(001) Sc2SbSe surface (space group Pmmn, #59), film thickness 20.7 Å / DFT (LDA) (remark: doubtful: it includes the strain energy of another functional's geometry) / surface energy: 1.1 J m-2
InRh2Ba (space group R-3m, #166) / optB88-vdW / calculated electronic band gap: 0.0 eV
(110) IrNbTaTi surface (space group F-43m, #216), film thickness 11.2 Å / BLYP (remark: doubtful: it includes the strain energy of another functional's geometry) / surface energy: 1.7 J m-2
Zn2Mg2S3Se (space group R3m, #160), In at the Zn position (next to 4 S), substituted fraction x = 1/8 / DFT-HSE06 (remark: doubtful: it includes the strain energy of another functional's geometry) / ΔE_sub: 1.9 eV
triclinic CaSi2O5, Ga at the Si position (site 5 of 5), substituted fraction x = 1/8 / DFT-r2SCAN / net magnetic moment of the simulation cell (spin only): 1 μB / highest spin moment of any atom: 0.508 μB
(0001) AuCo2Sc4 surface (space group R-3m, #166), film thickness 21.3 Å / r2SCAN+rVV10 / surface energy: 1.4 J m-2
Al5Ni2Ti, (100)-cut slab, thickness t ≈ 8 Å (ordered-cell indices), Ru substitution at the outermost Al sites / DFT-HSE06 / electronic density of states near the Fermi level (within about 0.2 eV): 0.506 states/eV per atom
FeB4 (space group P63/mmc), O substituting for B (7-fold site), 1 in 32 / DFT-PBEsol / electronic density of states near the Fermi level (within about 0.4 eV): 0.373 states/eV per atom / spin polarization P close to the Fermi level: -5.41 %